DFT results

- in-plane migration of the N interstitial along the Σ3 (112)[1-10] symmetric tilt boundary of CsCl-structure IrAl: DFT-r2SCAN (remark: not checked against measurements) migration barrier in the easiest direction minus the bulk's, plus the segregation energy -1.04 eV
- diffusion of the pair of substitutional C and a vacancy on Si sites along the coincidence interface of tetragonal MoSi2(110) with Ta-terminated WC-type TaN(0001), matched at 4:9 surface cells, rotated by 0.1°, TaN strained by 2.8% and 2.5%: DFT-PBEsol (remark: the same calculation in r2SCAN missed its lab check; an idealized interface; may be too low, as the bulk's cell is small) migration barrier in the easiest direction minus the bulk's, plus the segregation energy -2.14 eV
- diffusion of the pair of substitutional Sn and a vacancy on Si sites along the coincidence interface of tetragonal MoSi2(110) with Ti-terminated TiN(111), matched at 4:9 surface cells, rotated by 0.1°, TiN strained by 0.9% and 0.6%: DFT-r2SCAN (remark: this method missed its lab check; an idealized interface; may be too low, as the bulk's cell is small) migration barrier in the easiest direction minus the bulk's, plus the segregation energy -0.02 eV